## BaSrMgSbAs [Cmc21]
r2SCAN+rVV10 results
RMS atomic displacement (Ba, a axis, 298 K): 0.098 angstrom
root-mean-square displacement of barium atoms along b at 298 K: 0.126 angstrom
rms thermal displacement of Ba atoms parallel to c at 298 K: 0.096 angstrom
RMS atomic displacement (Sr, a axis, 298 K): 0.111 angstrom
root-mean-square displacement of strontium atoms along b at 298 K: 0.108 angstrom
rms thermal displacement of Sr atoms parallel to c at 298 K: 0.119 angstrom

## orthorhombic Ca3B2N4 [Pnnm]
DFT-r2SCAN results
RMS atomic displacement (Ca, a axis, 298 K): 0.092 angstrom
root-mean-square displacement of calcium atoms along b at 298 K: 0.095 angstrom
rms thermal displacement of Ca atoms parallel to c at 298 K: 0.091 angstrom
RMS atomic displacement (B, a axis, 298 K): 0.084 angstrom
root-mean-square displacement of boron atoms along b at 298 K: 0.086 angstrom
rms thermal displacement of B atoms parallel to c at 298 K: 0.085 angstrom